Calculated properties

We ran DFT-r2SCAN on cadmium-site lithium (Li<sub>Cd</sub>) (site 1 of 3) in ordered Cd<sub>0.375</sub>Zn<sub>0.625</sub>Se<sub>0.5</sub>Te<sub>0.5</sub> [Cm] (1 in 9) (remark: doubtful) and found that its net spin moment of the cell is 0.288 μB and its largest spin moment on one atom is 0.042 μB.
We ran DFT-PBEsol on a (110)-oriented surface of Au1 Cu1 Ni2 [P4mm] (7.7 Å film) and found that its work function is 5.1 eV.
We ran DFT (LDA) on neutral interstitial cobalt (Co<sub>i</sub>) in B2 Co1 N2 Ni1 Y2 [P-4m2] (32-atom cell, from the pure elements) (remark: doubtful: it includes the strain energy of another functional's geometry) and found that its defect formation energy is 4.3 eV.
When the (11-20) surface of Ru2PtNiAl4 [R-3m] (8.4 Å film) is calculated with DFT-PBEsol, the surface energy is 2.0 J/m2.